Simulation summary

crystal & system & functional & remark & result \\
\hline
gas-phase reaction TaEt5 + H2O → TaEt4(OH) + C2H6 & - & PBE0-D3(BJ) & - & transition-state imaginary wavenumber (magnitude) 1061 cm-1; breaking O-H bond length in the transition state 1.169 angstrom; breaking Ta-C bond length in the transition state 2.455 angstrom; forming C-H bond length in the transition state 1.457 angstrom; forming Ta-O bond length in the transition state 2.211 angstrom \\
dissociative electron capture by WO(OH) in the gas phase giving WO + OH⁻ & - & r2SCAN-D4//ωB97X-D3(BJ) & not checked against measurements; a ground state's spin is unsure & thermodynamic threshold (T = 0 K) 3.63 eV \\
first transition state in the aqueous cleavage of the Si-Si bond of SiH(OSiH3)2-SiH3 (a cluster model of silicon's native oxide) by water & 3 further explicit waters, in pure water, associative path; at this point: Si-O forms and 2 H transfers & B3LYP-D4/C-PCM & - & Si–Si distance to the leaving group 2.352 angstrom; imaginary frequency magnitude 645 cm-1; forming Si–O bond distance 1.824 angstrom; angle between the incoming and leaving groups at the reaction center 91 ° \\
isolated Fe⁰–Nb⁰ atom pair & lowest state found, head-on (180° c.m. scattering), c.m. energies & scalar-relativistic ωB97M-V & not checked against measurements & internuclear separation at closest approach for E = 1 eV 1.611 angstrom; internuclear separation at closest approach for E = 3 eV 1.516 angstrom; internuclear separation at closest approach for E = 10 eV 1.371 angstrom; internuclear separation at closest approach for E = 30 eV 1.203 angstrom; internuclear separation at closest approach for E = 100 eV 0.989 angstrom; internuclear separation at closest approach for E = 300 eV 0.793 angstrom \\